Computed values

1. Ti<sub>2</sub>BC (space group #164): r²SCAN, Reuss's bound at 300 K B<sub>R</sub> (300 K, r2SCAN) 178 GPa
2. La<sub>3</sub>Te<sub>4</sub>Br (space group #62): r²SCAN, Reuss's bound at 300 K B<sub>R</sub> (300 K, r2SCAN) 20.4 GPa